First-principles data

Compound	Space group	Case	Method	Remark	Result
Mg3N2	R-3c	-	r2SCAN meta-GGA	-	shear modulus μ 86 GPa; tensile modulus 208 GPa
Al₃FeTa₂	#166	-	r2SCAN meta-GGA	-	magnetization M 0.4 μ_B/atom
SnRu₂P₂	#139	-	r2SCAN+rVV10	-	shear modulus μ 88 GPa; tensile modulus 225 GPa
Zn₂Cd₂PSeSBr	#17	-	DD-r2SCANH with spin-orbit coupling	-	calculated energy band gap 2.4 eV
PdNiP₄	#13	-	HSE06 hybrid DFT	-	calculated min. direct gap 0.87 eV; calculated band gap with SOC 0.56 eV
Na2LuBiTe4	R-3m	(01-15) surface	r2SCAN+rVV10	-	surface energy γ 0.5 J m⁻²
Al₂ZrMg	#123	-	r2SCAN meta-GGA	-	E_form -0.4 eV atom⁻¹
MoTiTe₄	#6	-	r2SCAN+D4	-	magnetization M 0.0 μ_B/atom
Ta₂Mg₂Ca₂O₉	#165	ion: Cu, by: interstitial, directions: 1	HSE06 (on a learned potential's structures, which DFT didn't relax again where its forces were small, with any size correction from that potential's own relaxations, and in HSE06's lattice)	here with no correction for the supercell's size	HSE06-calculated migration energy E_m of Cu_i along the easiest route 0.39 eV
HfYGe	#129	-	r2SCAN meta-GGA	the magnetic order is undecided	magnetization M 0.0 μ_B/atom
Ni₂La₂Se (101̄2)	#194	-	r2SCAN meta-GGA	-	surface energy γ 1.0 J m⁻²
WBiSbO₆	#29	-	r2SCAN meta-GGA	-	volume 14 Å3/atom